Computed values

Compound  Symmetry  Case  Theory  Remark  top zone-centre optical mode [cm^-1]
orthorhombic VPd2  Immm, #71  -2.4% uniaxial deformation along [001], cell otherwise fixed  GGA-PBEsol  without LO-TO splitting  245
tetragonal Pd2PtSn  P4/mmm, #123  -1.5% biaxial strain parallel to (001)  rVV10  without LO-TO splitting  196
hexagonal Ta3AlB8  P6/mmm, #191  -  GGA-PBEsol  without LO-TO splitting  887
B2 NiMn  -  +4.5% uniaxial deformation along [111], cell otherwise fixed  MACE-MPA-0 (machine-learned potential)  without LO-TO splitting  220
hexagonal NbVP  P-62m, #189  -  MACE-MPA-0 (machine-learned potential)  without LO-TO splitting  472
trigonal NiSe2  P-3m1, #164  +2.4% equibiaxial strain in (0001), other strain components zero  rVV10  without LO-TO splitting  233
BeCdSe2  Cm  at 1 GPa  r²SCAN  without LO-TO splitting  505
NaMnCl3  R-3  -  GGA-PBEsol  without LO-TO splitting  239